1. CdIn4As4Te in #82, neutral point defect V_Cd, Cd-rich growth conditions: r2SCAN+rVV10 formation energy 2.65 eV
2. Sr2PtO4 in #189: r2SCAN formation energy -2.05 eV/atom
3. Zr6Pb2C3Bi4 in #12: SCAN formation energy -0.61 eV/atom
4. orthorhombic LaYO3: r2SCAN+rVV10 magnetic moment 0.00 μB/atom
5. LiIrPt3Zn3 in R-3m, (11-20) surface: r2SCAN surface energy 1.73 J/m2
6. Ba2YAlO5 in P21/m: r2SCAN volume 16.1 Å³/atom
7. Sc16Pt7Ge8 in P1: r2SCAN density 7.26 g/cm³, energy above competing phases 58 meV/atom, cohesive energy 5.42 eV/atom, states at Fermi level 0.46 per eV per atom
8. CsSc2S3 in P-3m1: PBEsol volume 21.9 Å³/atom
9. Y2CoCuSn2(101) in #11: r2SCAN adsorption energy of whole NH3 in r2SCAN -1.14 eV
10. V6O11 in #2: r2SCAN+U calculated least direct gap 0.47 eV
11. BaAg2GeS4(100) in #23: r2SCAN+rVV10 ionization potential 5.36 eV
12. ScNi4Si(10-12) in #194, NM calculation: r2SCAN surface energy 2.01 J/m2